DFT results

Calculations on Hf₄MgSr₂₃O₃₂ (Cmmm) with r2SCAN yield a mass per unit volume of 5.29 g/cm^3, an energy relative to the most stable decomposition products of 52 meV per atom and a cohesive energy of the solid of 5.80 eV atom⁻¹.

With r2SCAN+rVV10, we obtain for SnTi₂Sc (Cmcm) a mass per unit volume of 5.48 g/cm^3, an energy relative to the most stable decomposition products of 77 meV per atom, a cohesive energy of the solid of 4.76 eV atom⁻¹ and a N(E_F) of 0.68 per eV per atom.

In experiments on CuGaSe2 (I-42d), the density is 5.56 g/cm³ (chalcopyrite) and the cohesive energy is 3.456 eV per atom (mass spectrometry). Calculations on chalcopyrite CuGaSe2 (I-42d) with r2SCAN yield a mass per unit volume of 5.55 g/cm^3, an energy relative to the most stable decomposition products of -43 meV per atom and a cohesive energy of the solid of 3.52 eV atom⁻¹.

Calculations on Fe₁₁CrSi₄ (R-3m) with r2SCAN yield a mass per unit volume of 7.28 g/cm^3, an energy relative to the most stable decomposition products of 44 meV per atom, a cohesive energy of the solid of 4.76 eV atom⁻¹ and a N(E_F) of 0.61 per eV per atom.

Calculations on ordered Mg₀.₂Zn₀.₈Se(11-20) (P3m1) with RPBE yield a RPBE adsorption energy of H of 1.87 eV.

Calculations on Cd₄MgAg₇Ge₄S₁₆ (P1) with r2SCANh yield a calculated E_gap of 0.00 eV.

With HSE06, we obtain for α-Bi2O2(SeO3) (Aem2) a calculated E_gap of 4.06 eV.

Calculations on MgInGaO4 (R3m) with HSE06 (on a learned potential's structures, which DFT didn't relax again where its forces were small, with any size correction from that potential's own relaxations, and in HSE06's lattice) yield a lowest barrier to long-range interstitial Cu migration with the HSE06 hybrid functional of 0.15 eV.

Calculations on Cu₂GeSe₂S (Imm2) with r2SCAN yield a mean atomic volume of 20.5 Å3/atom.

With HSE06, we obtain for Hg₇NiAs₈P₈ (P1) a calculated minimum direct band gap of 0.43 eV.

With r2SCAN, we obtain for Zr₂₆Hf₂₇CaN₅₄ (P-1) a mass per unit volume of 10.35 g/cm^3, an energy relative to the most stable decomposition products of 48 meV per atom, a cohesive energy of the solid of 7.29 eV atom⁻¹ and a N(E_F) of 0.30 per eV per atom.

Calculations on ordered Mg₀.₄Cd₀.₆Se (Cmc2₁) with the study of doping limits (r2SCAN+rVV10, against HSE06's band edges) yield a VBM-referenced Fermi energy at the hole-doping limit of 0.06 eV, an n-type pinning energy below the CBM of -0.47 eV and a doping limit (lesser of n-type and p-type) of -0.47 eV.

Calculations on NaAlS₂O₈ (C2/m) with r2SCAN+rVV10 yield a calculated E_gap of 6.62 eV.

Calculations on RbDyCdSe3 (Cmcm) with HSE06 (remark: 4f levels left out) yield a calculated E_gap of 3.00 eV.

Calculations on Tl₂Se (P-3m1) (non-spin-polarized) with r2SCAN yield a mean atomic volume of 33.3 Å3/atom.

Calculations on VRb₂O₃(0 1 0) (Cmce) (on: anion) with r2SCAN+U yield a ΔE_H* (anion site) of 0.71 eV.